Computed values

| Crystal | Symmetry | System | Theory | Remark | ΔE<sub>sub</sub> [eV] |
|---|---|---|---|---|---|
| MgSc<sub>2</sub>HfO<sub>6</sub> | No. 146 | In<sub>Hf</sub> defect, 1-in-4 replacement | MACE-MPA-0 (machine-learned potential) | - | 6.76 |
| Al<sub>4</sub>Hf<sub>2</sub>ZrC<sub>6</sub> | No. 166 | Zn<sub>Al</sub> defect (site 1 of 2), 1-in-16 replacement | DFT (PBEsol) | - | 2.06 |
| Pt<sub>3</sub>Al | No. 221 | Mn<sub>Pt</sub> defect, 1-in-24 replacement | AM05 | doubtful: it includes the strain energy of another functional's geometry | 0.03 |
| Mg3Zn4S2Se5 | R3m | Sb substituting for S (next to 4 Zn), 1 in 6 | DFT (PBEsol) | - | 2.61 |
| Ga<sub>4</sub>TeSe<sub>2</sub>S | No. 156 | Cl<sub>S</sub> defect, 1-in-4 replacement | r²SCAN+D3(BJ) | doubtful | 0.96 |
| Rh<sub>2</sub>PdCu<sub>9</sub> | No. 123 | Ni<sub>Cu</sub> defect (site 3 of 4), 1-in-36 replacement | DFT (PBEsol) | - | 0.15 |
| CoVO<sub>4</sub> | No. 12 | Sn<sub>V</sub> defect, 1-in-6 replacement | r2SCAN meta-GGA | - | 5.47 |
| 4H-SiC | P63mc | Ge substituting for Si (site 2 of 2), 1 in 16 | r²SCAN+rVV10 | - | 1.38 |